According to r2SCAN, cubic Sc₇TiN₈ [Fm3̄m] (spin-orbit: if heavy) has an electrical resistivity due to phonon scattering at room temperature in the direction of highest conductivity (r²SCAN plus any spin-orbit coupling correction) of 20.41 micro-ohm cm, a maximum-to-minimum directional resistivity ratio from r2SCAN with any spin-orbit coupling correction of 1.00, a Ziman resistivity ρ_e-ph at T = 77 K (r²SCAN plus SOC correction, if any) of 1.06 micro-ohm cm, a temperature coefficient of resistivity (TCR) due to electron-phonon scattering at room temperature of 0.491 % per K, a Drude momentum relaxation time of electrons at room temperature in r2SCAN, with any spin-orbit coupling correction included of 17.6 fs and a Drude plasma frequency from r2SCAN, SOC-corrected where applicable of 3.69 eV.